First-principles data

InAs (indium arsenide) (space group F-43m) (relaxed [100] tensile loading at a fixed hydrostatic pressure of −2 GPa, stress and strain measured from equilibrium at that pressure) was studied in r²SCAN, where its shortest In–As bond length at peak stress among bonds present in the unstrained crystal equals 2.92 angstrom and its largest separation of initially neighbouring indium and arsenic atoms at the highest stress reached equals 2.92 angstrom.